Within DFT-r2SCAN, TlInCl2 (C2/m) is found to have a mean electron mass of 0.32 m_e. Within DFT-r2SCAN, LiLa4CuO8 (Cmmm) is found to have a mean electron mass of 2.99 m_e. Within r²SCAN+rVV10, Sr3H4S5 (P-3m1) is found to have a mean electron mass of 0.86 m_e. Within r²SCAN+rVV10, In2HfS5 (P-3m1) is found to have a mean electron mass of 0.42 m_e. Within DFT-r2SCAN, K2Sn2O3 (R-3m) is found to have a mean electron mass of 0.89 m_e. orthorhombic Sr2Ge (Pnma) was studied in r²SCAN+rVV10, where its mean electron mass equals 0.29 m_e. scheelite-type YAsO4 was studied in DFT-r2SCAN, where its mean electron mass equals 0.54 m_e. Li4AgCl5 (R-3m) was studied in r²SCAN+rVV10, where its mean electron mass equals 0.87 m_e. Li2CdGeO4 (I-4) was studied in DFT-r2SCAN, where its mean electron mass equals 0.41 m_e. NaLiZnS2 (P3m1) was studied in DFT-r2SCAN, where its mean electron mass equals 0.25 m_e. vacancy-ordered double perovskite Tl2ZrCl6 (Fm-3m) was studied in r²SCAN+rVV10, where its mean electron mass equals 2.18 m_e. Within DFT-r2SCAN, Ba4Hf3PoO12 (R-3) is found to have a mean electron mass of 1.54 m_e. LiSi7S (P-3m1) (carriers: electrons) was studied in HSE06 with spin-orbit coupling where it matters, where its mean electron mass equals 0.37 m_e. Within DFT-r2SCAN, BaMnAsF (P4/nmm) is found to have a mean electron mass of 2.76 m_e. Within DFT-r2SCAN, TeS2 (P-3m1) is found to have a mean electron mass of 0.20 m_e. Hg3As4O12 (P-31m) was studied in r²SCAN+rVV10, where its mean electron mass equals 0.23 m_e.